We ran r2SCAN on Al₄Ag₉Mg₂ in P3̄m1, trigonal and found that its mean Bader charge (Mg) is 1.58 e, its mean Bader charge (Ag) is -0.61 e and its mean Bader charge (Al) is 0.58 e. When K3Au2 in Immm is calculated with r2SCAN, the mean Bader charge (K) is 0.72 e and the mean Bader charge (Au) is -1.08 e. When V4CP2N in P-3m1 is calculated with r2SCAN, the mean Bader charge (V) is 1.40 e, the mean Bader charge (C) is -1.72 e, the mean Bader charge (P) is -1.08 e and the mean Bader charge (N) is -1.70 e. We ran r2SCAN on OsNd₃O₇ in Cmcm, orthorhombic and found that its mean Bader charge (Nd) is 2.22 e, its mean Bader charge (Os) is 2.34 e and its mean Bader charge (O) is -1.28 e. When IrRu₂La₆ in C2/m, monoclinic is calculated with r2SCAN, the mean Bader charge (La) is 0.89 e, the mean Bader charge (Ru) is -1.58 e and the mean Bader charge (Ir) is -2.15 e. We ran r2SCAN on Ca3Cu2In3 in C2/m and found that its mean Bader charge (Ca) is 1.34 e, its mean Bader charge (Cu) is -0.72 e and its mean Bader charge (In) is -0.86 e. We ran r2SCAN on MgCoNiGa in F-43m and found that its mean Bader charge (Mg) is 1.59 e, its mean Bader charge (Co) is -0.60 e, its mean Bader charge (Ni) is -0.84 e and its mean Bader charge (Ga) is -0.14 e. We ran r2SCAN+rVV10 on La3YAs4 in Cmmm and found that its mean Bader charge (La) is 1.67 e, its mean Bader charge (Y) is 1.84 e and its mean Bader charge (As) is -1.71 e.